DFT results

CaNaBN₂ in I4̄m2; DFT-r2SCAN; bulk modulus K: 59 GPa
half-Heusler niobium iron antimonide; DFT-r2SCAN; bulk modulus K: 179 GPa